Simulation summary

Within r²SCAN shifted to the HSE06 gap, CrAsSe [P2_13, no. 198] is found to have a n(0) of 3.65, a clamped-ion dielectric permittivity ε(∞) of 13.3, a real refractive index (589 nm) of 5.19, an energy at which direct absorption first reaches 1 per micrometre of 1.88 eV, a theoretical absorption onset energy minus bandgap of 0.38 eV and an energy at which direct absorption first reaches 10 per micrometre of 2.11 eV.

RbNpSe2 [R-3m, no. 166] was studied in r²SCAN+rVV10 shifted to the HSE06 gap, where its index of refraction at 589 nm for light polarized perpendicular to the c-axis equals 2.97 and its c-axis refractive index at 589 nm equals 2.31.

Rh2Pt3Cu [P4/mmm, no. 123] was studied in r²SCAN, where its net magnetization equals 0.00 Bohr magnetons per atom.

Ca16Mg12Ga [Cm, no. 8] was studied in r²SCAN, where its electronic DOS at the Fermi energy equals 0.78 per eV per atom.

Within r²SCAN + spin-orbit coupling, Ca2ScSbO6 [P2_1/m, no. 11] is found to have a spin splitting ΔEVB of 0.00 meV, a linear-in-k valence-band spin-splitting parameter of 0.00 eV Å, a conduction-electron spin splitting of 0.00 meV and a linear spin-splitting coefficient of the conduction band of 0.00 eV Å.

Ba2Eu2BiSbO [I4mm, no. 107] was studied in r²SCAN+rVV10, where its oxygen electric field gradient (Vzz) equals 2.20 ×10²¹ V/m², its oxygen electric field gradient (EFG) asymmetry parameter equals 0.00, its absolute value of eQV_zz/h at the oxygen nucleus equals 1.36 MHz and its position of the highest-frequency peak in the oxygen NQR spectrum equals 0.408 MHz.

Within r²SCAN + spin-orbit coupling, CCl2F2 (R-12) [Fdd2, no. 43] is found to have a spin splitting ΔEVB of 5 meV and a conduction-electron spin splitting of 0.00 meV.

Within HSE, CuNBr [P21/c] is found to have a theoretical Eg of 3.52 eV.

Within r²SCAN, La4MgSi3O13 [P6_3, no. 173] is found to have a volume of 13.2 A^3/atom.

Mg2CuZn3 [P6_3/mmc, no. 194] was studied in r²SCAN, where its resistivity–mean free path product along the worst axis equals 13.8 ×10⁻¹⁶ Ω m².

Within r²SCAN, Nb6MoSn [Pm-3, no. 200] is found to have an imaginary part of the dielectric constant due to interband transitions at 3 eV of 18 and an imaginary part of the dielectric constant due to interband transitions at 5 eV of 10.

NbNi6In [P4/mmm, no. 123] was studied in r²SCAN, where its electronic DOS at the Fermi energy equals 0.14 per eV per atom.

Within r²SCAN, kröhnkite-type Na2Cd(SeO4)2·2H2O is found to have an electron occupation of the 2p subshell per oxygen atom of 5.0 and a VBM-referenced center of mass of the occupied O 2p partial DOS of -2.34 eV.

MgSe2O7 [P-1] was studied in r²SCAN, where its avg. Bader vol. (Mg) equals 4.7 Å^3, its avg. Bader vol. (Se) equals 8.5 Å^3 and its avg. Bader vol. (O) equals 16.9 Å^3.

Within r²SCAN, La3Rh [Pnma] is found to have a formation energy per atom of -0.47 eV/atom.

beta-potassium tetrahydroborate was studied in GW (G0W0@r²SCAN), where its theoretical Eg equals 9.76 eV.

Within r²SCAN, Al2(Se2O5)(SeO3)2 [Pc] is found to have an electron effective mass me* along the b direction of 3.3 mₑ, an effective electron mass at 16° to the [10−1] direction of 24 mₑ and an electron effective mass along [101] of 31 mₑ.

Within r²SCAN, La3In2Ge [P-3m1, no. 164] is found to have a CIELAB lightness L* of 81, a redness (a*) of 1, a CIELAB b* of 2 and a CIELAB chroma C* of 3.

Ba6SrCa2 [P-6m2, no. 187] was studied in r²SCAN, where its volume equals 60.6 A^3/atom.

ZrFe4B [P6/mmm, no. 191] was studied in r²SCAN, where its incompressibility equals 172 GPa.

Within HSE06 + spin-orbit coupling, Cu2SnS3 (dicopper tin trisulfide) [Cc, no. 9] is found to have an effective mass of electrons of 0.14 mₑ.

Within r²SCAN, EuZn2Si2O7 [Cmcm, no. 63] is found to have a net magnetization of 0.00 Bohr magnetons per atom.

Within r²SCAN, Hf2CoIr [P4/mmm, no. 123] is found to have an electron occupation of the 5d subshell per hafnium atom of 3.1, a hafnium 5d band centre (filled states only, Fermi level at zero) of -3.09 eV, an electron occupation of the 3d subshell per cobalt atom of 7.7, a cobalt 3d band centre (filled states only, Fermi level at zero) of -2.64 eV, an electron occupation of the 5d subshell per iridium atom of 7.9 and an iridium 5d band centre (filled states only, Fermi level at zero) of -3.75 eV.

Within r²SCAN+rVV10, Cs3AuCl [P21/m] is found to have an avg. Bader vol. (Cs) of 53.7 Å^3, an avg. Bader vol. (Au) of 54.2 Å^3 and an avg. Bader vol. (Cl) of 40.2 Å^3.

Sc5PSe5 [C2/m, no. 12] was studied in r²SCAN, where its Re(ε) at 633 nm equals 5.4 and its imaginary part of the dielectric function at 633 nm equals 2.5.

Within r²SCAN, MnIn2Cr2S6 [C2/m, no. 12] is found to have an avg. Bader vol. (Mn) of 11.2 Å^3, an avg. Bader vol. (In) of 17.1 Å^3, an avg. Bader vol. (Cr) of 10.4 Å^3 and an avg. Bader vol. (S) of 24.6 Å^3.

InAlTeO6 [P-31c, no. 163] was studied in r²SCAN, where its ΔE_hull equals 12 meV atom⁻¹, its atomisation energy per atom equals 4.78 eV/atom, its D_calc equals 6.10 g/cm³ and its formation energy E_f calculated with spin–orbit coupling (SOC) equals -1.960 eV/atom.

Ta2Zn3Al3 [Pmmm, no. 47] was studied in r²SCAN, where its G equals 91.1 GPa, its Young's modulus E equals 225 GPa, its Poisson's ratio (μ) equals 0.24, its D_calc equals 8.80 g/cm³, its incompressibility K equals 143 GPa and its universal anisotropy equals 0.05.

Within r²SCAN, AgHg2GaF8 [C2/m, no. 12] is found to have an effective mass of electrons of 0.52 mₑ.

Within r²SCAN, CaRhPtSi2 [I-4m2, no. 119] is found to have a CIELAB lightness L* of 76, a redness (a*) of 4, a CIELAB b* of 12 and a CIELAB chroma C* of 12.

Within r²SCAN, Sr10(PO4)6S [P-3] is found to have an elastic constant C11 of 126 GPa, an elastic constant C12 of 45.6 GPa, an elastic constant C13 of 52.4 GPa, an elastic constant C33 of 152 GPa, an elastic constant C44 of 40.6 GPa and an elastic constant C14 of -1.1 GPa.

Within r²SCAN shifted to the HSE06 gap, Rb2BaCu2H6 [C2/m, no. 12] is found to have a theoretical absorption onset energy minus bandgap of 0.53 eV, an energy at which direct absorption first reaches 10 per micrometre of 3.45 eV, a direct-transition absorption coefficient α(589 nm) of 0.00 per μm and an ideal solar cell efficiency for a 0.5 μm thick absorber with direct absorption only of 9.7 %.